First-principles data

GeNiZr (No. 62), +3% strain along [100], no Poisson relaxation / PBEsol / density of electronic states g(E) within roughly 0.4 eV on either side of the Fermi level 0.482 states/eV per atom / total energy per atom referenced to zero strain 10.65 meV per atom / axial stress under uniaxial loading (tensile positive) 7.358 GPa
Mg3MoN3 (No. 63) / rSCAN / density of electronic states g(E) within roughly 0.4 eV on either side of the Fermi level 0.089 states/eV per atom
Ge3Ru7Si (No. 187) / r2SCAN / density of electronic states g(E) within roughly 0.4 eV on either side of the Fermi level 0.773 states/eV per atom / spin polarisation near the Fermi level -11.46 % / largest atomic spin magnetic moment 1.260 Bohr magnetons
Al4FeMn4Ni4Ru3 (No. 215) / HSE06 / density of electronic states g(E) within roughly 0.4 eV on either side of the Fermi level 0.190 states/eV per atom / spin polarisation near the Fermi level 44.35 % / largest atomic spin magnetic moment 4.056 Bohr magnetons
C2GeSc3 (No. 194), (11-20)-plane biaxial strain: -2.25%, cell clamped out of plane / r2SCAN / density of electronic states g(E) within roughly 0.4 eV on either side of the Fermi level 0.555 states/eV per atom / total energy per atom referenced to zero strain 11.91 meV per atom / avg. in-plane stress (+ = tension) -5.900 GPa
AgAuMo16 (No. 12), uniaxial strain ∥ [100]: +1.6% / PBEsol / density of electronic states g(E) within roughly 0.4 eV on either side of the Fermi level 0.862 states/eV per atom / total energy per atom referenced to zero strain 1.232 meV per atom / axial stress under uniaxial loading (tensile positive) 1.627 GPa
MoNb2Se8W (No. 6), biaxial ε_∥ = +2%, (001) plane / MVS (remark: doubtful: the cells may differ in a second way, such as a distortion that only some of them made, so their differences needn't come from the stated change) / density of electronic states g(E) within roughly 0.4 eV on either side of the Fermi level 0.394 states/eV per atom
In5GaP2As4 (P4mm) / TM / density of electronic states g(E) within roughly 0.4 eV on either side of the Fermi level 0.475 states/eV per atom
C2Hf3S2Zr (No. 164) / r²SCAN-L / density of electronic states g(E) within roughly 0.4 eV on either side of the Fermi level 0.215 states/eV per atom
O4PtZn2 (No. 74), Imma ordered phase, 62% dissimilar pairs / EV93 / density of electronic states g(E) within roughly 0.4 eV on either side of the Fermi level 0.509 states/eV per atom
B4Cr3W (No. 7), biaxial ε_∥ = +1.2%, (001) plane / r2SCAN / density of electronic states g(E) within roughly 0.4 eV on either side of the Fermi level 0.550 states/eV per atom / total energy per atom referenced to zero strain 5.264 meV per atom / avg. in-plane stress (+ = tension) 7.805 GPa
Ge6Mg (No. 63) / GFN1-xTB (tight binding) (remark: doubtful: it relaxed to a cell whose proportions differ from the given one's by over 8%) / density of electronic states g(E) within roughly 0.4 eV on either side of the Fermi level 0.068 states/eV per atom
Cr4WZr (No. 51), lattice fixed to that of MoWCr4 / r2SCAN / density of electronic states g(E) within roughly 0.4 eV on either side of the Fermi level 0.919 states/eV per atom
CrF6Ta (No. 123), P4/mmm ordered phase, 33% dissimilar pairs / PBEsol / density of electronic states g(E) within roughly 0.4 eV on either side of the Fermi level 0.418 states/eV per atom / spin polarisation near the Fermi level -4.22 % / largest atomic spin magnetic moment 3.258 Bohr magnetons / ΔE vs. Fm-3m order 74.28 meV per atom
C2GePb (No. 156), under 2 GPa / r²SCAN+rVV10 / density of electronic states g(E) within roughly 0.4 eV on either side of the Fermi level 0.111 states/eV per atom
GePtSi (No. 74) / TM / density of electronic states g(E) within roughly 0.4 eV on either side of the Fermi level 0.339 states/eV per atom
BC2Ca3Ga3La6 (No. 12), lattice fixed to that of Ca3La6BC2Sn3 / PBEsol / density of electronic states g(E) within roughly 0.4 eV on either side of the Fermi level 0.981 states/eV per atom
Fe3B (I-42m), -2.4% biaxial strain in the (100) plane / PBEsol / density of electronic states g(E) within roughly 0.4 eV on either side of the Fermi level 0.949 states/eV per atom / spin polarisation near the Fermi level 4.56 % / largest atomic spin magnetic moment 1.727 Bohr magnetons / total energy per atom referenced to zero strain 13.13 meV per atom / avg. in-plane stress (+ = tension) -9.844 GPa
Al4CuIr3 (No. 139), I4/mmm ordered phase, 42% dissimilar pairs / r2SCAN / density of electronic states g(E) within roughly 0.4 eV on either side of the Fermi level 0.249 states/eV per atom / ΔE vs. P4/mmm order 4.816 meV per atom
Cu2La2O5 (No. 55), (100)-plane biaxial strain: +1.6%, cell clamped out of plane / PBEsol / density of electronic states g(E) within roughly 0.4 eV on either side of the Fermi level 0.247 states/eV per atom / total energy per atom referenced to zero strain 5.553 meV per atom / avg. in-plane stress (+ = tension) 4.429 GPa
Co2Fe9Pd (No. 123) / r2SCAN / density of electronic states g(E) within roughly 0.4 eV on either side of the Fermi level 0.499 states/eV per atom / spin polarisation near the Fermi level -48.74 % / G_VRH 91.45 GPa / VRH-averaged elastic modulus E 235.7 GPa / elastic tensor component C11 311.5 GPa / elastic tensor component C12 97.23 GPa
Fe13Ge3 (No. 221) / HISS / density of electronic states g(E) within roughly 0.4 eV on either side of the Fermi level 0.232 states/eV per atom / spin polarisation near the Fermi level -7.17 % / largest atomic spin magnetic moment 3.192 Bohr magnetons
CrMnO8Sb2 (No. 65), under +2.25% shear between [010] and [100] / PBEsol / density of electronic states g(E) within roughly 0.4 eV on either side of the Fermi level 0.248 states/eV per atom / spin polarisation near the Fermi level 58.66 % / largest atomic spin magnetic moment 3.046 Bohr magnetons / total energy per atom referenced to zero strain 0.677 meV per atom / τ 0.902 GPa
AlLuPd (No. 62), uniaxial strain ∥ [001]: -3% / HISS / density of electronic states g(E) within roughly 0.4 eV on either side of the Fermi level 0.320 states/eV per atom / total energy per atom referenced to zero strain 4.479 meV per atom / axial stress under uniaxial loading (tensile positive) -2.608 GPa
Al4NiTi (No. 22) / HSE12 / density of electronic states g(E) within roughly 0.4 eV on either side of the Fermi level 0.417 states/eV per atom
Ag8AuIn3 (No. 160) / PBEsol (remark: doubtful: the k-mesh, or the interpolation on it, may be too coarse) / density of electronic states g(E) within roughly 0.4 eV on either side of the Fermi level 0.360 states/eV per atom
AsMnMo (No. 215), uniaxial strain ∥ [110]: +0.75% / PBEsol / density of electronic states g(E) within roughly 0.4 eV on either side of the Fermi level 0.472 states/eV per atom / total energy per atom referenced to zero strain 0.508 meV per atom / axial stress under uniaxial loading (tensile positive) 1.436 GPa
Ti5CrMn6 (Immm), +3% uniaxial strain along [010] / BEEF-vdW / density of electronic states g(E) within roughly 0.4 eV on either side of the Fermi level 1.015 states/eV per atom
La3Ni2Sn7 (No. 65), uniaxial strain ∥ [010]: -0.8% / optPBE-vdW / density of electronic states g(E) within roughly 0.4 eV on either side of the Fermi level 0.453 states/eV per atom
Ag2CuNTe4 (No. 82) / LDA / density of electronic states g(E) within roughly 0.4 eV on either side of the Fermi level 0.477 states/eV per atom
AgCuGa4Ni6 (No. 139) / r2SCAN / density of electronic states g(E) within roughly 0.4 eV on either side of the Fermi level 0.478 states/eV per atom / G_VRH 45.37 GPa / VRH-averaged elastic modulus E 125.0 GPa / elastic tensor component C11 267.9 GPa / elastic tensor component C12 79.08 GPa / elastic tensor component C13 164.0 GPa
Ba6Bi3Se2 (No. 139) / r²SCAN+rVV10 / density of electronic states g(E) within roughly 0.4 eV on either side of the Fermi level 0.304 states/eV per atom